First-principles data

| Compound | Functional | Remark | Result |
|---|---|---|---|
| Rh/Cu(110) (single adatom) | GGA-PBEsol | the same calculation in r2SCAN+rVV10 missed its lab check on barriers | hopping diffusion barrier E_hop along the lowest-barrier direction 0.439 eV; hopping barrier in the direction with the second-lowest diffusion barrier 2.184 eV; activation barrier for atomic exchange between the adatom and the surface layer 0.364 eV |
| N/W(110) (single adatom) | RPBE | the same calculation in r2SCAN+rVV10 missed its lab check on barriers | hopping diffusion barrier E_hop along the lowest-barrier direction 0.586 eV |
| single Mo adatom on Mo(110) with a 3:1 Mo:Ag mixed surface layer | RPBE | not checked against measurements; the added element's arrangement is assumed | hopping diffusion barrier E_hop along the lowest-barrier direction 1.594 eV; activation barrier for atomic exchange between the adatom and the surface layer 1.157 eV |
| single Co adatom on Ru(0001) covered by one pseudomorphic Pt layer | r2SCAN+rVV10 | not checked against measurements; the added element's arrangement is assumed | hopping diffusion barrier E_hop along the lowest-barrier direction 0.089 eV |